An In atom (neighbours O at 2.16, 2.20, 2.21, 2.28 and 2.47 Å; H at 1.73 Å; nearest metal Zn at 2.81 Å; 1.73 Å from the defect) at an O vacancy holding two H (charge 0; as two H on metals; the missing O was bonded to 1 In, 1 Ga and 2 Zn; nearest metals Ga at 1.9 Å, Zn at 2.1 Å, Zn at 3.1 Å, In at 3.3 Å and In at 3.4 Å) in amorphous InGaZnO4 (cooled at 270 K/ps) was studied in HSE06 on r2SCAN geometries (remark: such values missed their lab check, which had only other elements; a learned potential made the glass; includes a lasting rearrangement of the glass), where its ¹¹⁵In NQCC (C_Q) equals -412 MHz and its electric-field-gradient (EFG) asymmetry η equals 0.75.